A neutral H interstitial (H_i) in AsFO (P21) (36 atoms/cell) was studied in DSH (remark: doubtful), where its theoretical widest gap near the Fermi level equals 4.278 eV.
Lu replacing Pt (Lu_Pt) in half-Heusler GePtTi (F-43m) (x_Lu = 12.5%) was studied in DFT (r2SCAN), where its net spin moment of the cell equals 3 μB.
The (110) facet of Ba2MgO6Se (Fm-3m) (8.4 Å thick) was studied in SOGGA (remark: doubtful: it includes the strain energy of another functional's geometry), where its surface energy equals 1.17 J/m².
Within mTASK, S2SeZn3 (P63mc) is found to have a theoretical widest gap near the Fermi level of 3.506 eV and a theoretical gap between filled and empty levels of 3.506 eV.
Within hybrid DFT (HSE06), the (100) surface of Sc4TiN4 (I4/m) (7.0 Å film) is found to have a work function of 2.19 eV.
A neutral Se monovacancy (V_Se) (site 3 of 5) in HfPt4Se10 (P-3m1) (45 atoms/cell) was studied in rev-vdW-DF2, where its density of states within about 0.4 eV of the Fermi level equals 0.229 states/eV per atom.
The (11-20) facet of AlC2Mn4Sn (P-6m2) (7.3 Å thick) was studied in hybrid DFT (HSE06) (remark: not the ground state; doubtful), where its work function equals 4.10 eV.
Within DFT (PBEsol), Ba2Ge2SiSn (Pc) is found to have a formation energy of -0.51 eV per atom.
Cr substituting for Fe in Ta4FeCu (P4/mcc) (1 in 4) was studied in WC (remark: doubtful: it includes the strain energy of another functional's geometry), where its substitution energy equals 0.91 eV.
The (100) facet of N5Sc4Y (C2/m) (4.6 Å thick) was studied in DFT (PBEsol), where its work function equals 3.77 eV.
Neutral antisite P on the Al sublattice (P_Al) (site 1 of 4) in Al4CdP4Se (R3m) (40-atom supercell, elemental reference states) was studied in DFT (r2SCAN), where its formation energy equals 3.34 eV.
Within DFT (LDA), the (110) facet of RuSnTiV (F-43m) (11.1 Å thick) is found to have a density of states within about 0.2 eV of the Fermi level of 0.947 states/eV per atom, a spin polarisation near the Fermi level of 20.52 % and a largest spin moment on one atom of 2.053 μB.
Within GW (G₀W₀@r²SCAN), the (100) facet of AsBaFMg (P4/nmm) (8.7 Å thick) is found to have a theoretical band gap of 2.73 eV.
Within hybrid DFT (HSE06), the (001) facet of Al4GaN5 (Immm) (14.4 Å thick) is found to have an electron affinity of 2.91 eV.
Within DFT (PBEsol), Nb replacing Ag (Nb_Ag) (site 2 of 2) in Ag3PSe4 (Pmn21) (site fraction 1/12) is found to have a theoretical gap between filled and empty levels of 0.115 eV.
The (11-20) facet of BaIrO6Sc (P312) (8.0 Å thick) was studied in hybrid DFT (HSE06), where its magnetic moment equals 0.07 μB per atom.
Within DFT (r2SCAN), AgPd2Sn (P4/mmm) is found to have a density of states within about 0.4 eV of the Fermi level of 0.469 states/eV per atom.
Within hybrid DFT (HSE06), AlCrLa6O2 (Fm-3m) is found to have a magnetic moment of 0.43 μB per atom.
Within HSE12s, Bi replacing In (Bi_In) in rock-salt InTe (site fraction 1/16) is found to have a density of states within about 0.4 eV of the Fermi level of 0.406 states/eV per atom.
Within DFT (r2SCAN), the (10-10) facet of IrMg3Pt2Y3 (P-62m) (6.3 Å thick) is found to have a mean distance to the nearest neighbour of 2.744 Å, a distance between the film's outermost nuclei of 4.819 Å and a shortest distance between two atoms of 2.648 Å.
The (0001) facet of Nb3Ta4 (R-3m) (19.8 Å thick) was studied in hybrid DFT (HSE06), where its density of states within about 0.2 eV of the Fermi level equals 1.006 states/eV per atom.
Within GFN1-xTB (tight binding), a neutral Ge monovacancy (V_Ge) (site 1 of 7) in Ge13Sn (Imm2) (28 atoms/cell) is found to have a density of states within about 0.4 eV of the Fermi level of 0.259 states/eV per atom.
Within hybrid DFT (HSE06), a neutral As monovacancy (V_As) (next to 2 Cd and 2 Zn) in As3CdCsZn3 (Pmm2) (32-atom supercell, elemental reference states) is found to have a formation energy of 1.79 eV.
Within DFT (r2SCAN), Pb replacing Cu (Pb_Cu) in Cu2GaInS4 (I-42m) (site fraction 1/8) is found to have a lattice constant a of 5.540 Å, a lattice constant c of 10.93 Å, a mean distance from the doped site to its 4 nearest neighbours of 2.760 Å and a change in volume per atom of 5.718 %.
The (001) surface of CoPt2 (I41/amd) (17.2 Å film) was studied in hybrid DFT (HSE06), where its density of states within about 0.2 eV of the Fermi level equals 0.376 states/eV per atom, its spin polarisation near the Fermi level equals -8.98 % and its largest spin moment on one atom equals 2.687 μB.
Within vdW-DF-C09, Br replacing S (Br_S) (site 1 of 2) in La4PtS2Se (P2/m) (site fraction 1/8) is found to have a density of states within about 0.4 eV of the Fermi level of 0.664 states/eV per atom.
N replacing O (N_O) (next to 4 Nd) in Nd2O7Ru2 (I41/amd) (site fraction 1/28) was studied in MACE-MPA-0 (machine-learned potential), where its substitution energy equals 4.77 eV.
Within r²SCAN+rVV10, CoFeNi2 (Pm) (remark: doubtful: it includes the strain energy of another functional's geometry) is found to have a formation energy of -0.05 eV per atom.
The (110) surface of Mg5Sc4 (I4/mmm) (13.3 Å film) was studied in hybrid DFT (HSE06), where its density of states within about 0.2 eV of the Fermi level equals 0.795 states/eV per atom.
The (110) facet of Hf3Sb (I-4) (15.7 Å thick) was studied in HSE03, where its theoretical band gap equals 0.00 eV.
FeScSi2Zr (C2/m) was studied in hybrid DFT (HSE06), where its volume equals 15.8 Å³ per atom.
Within BEEF-vdW, the (100) facet of AgBaSn (P4/nmm) (7.3 Å thick) is found to have a work function of 3.13 eV.